Computed values

compound	symmetry	method	remark	formation energy [eV per atom]
Hf3Zr2N5	C2/m	DFT-PBEsol	-	-2.0
RuNiGeSi	P21	PET-OMat-S (machine-learned potential)	-	-0.4
SnCuO2	P4mm, #99	PBE+D3(BJ)	-	-0.8
Hf5ZrSi2O16	I-4m2, #119	LAK	doubtful: it includes the strain energy of another functional's geometry	-3.7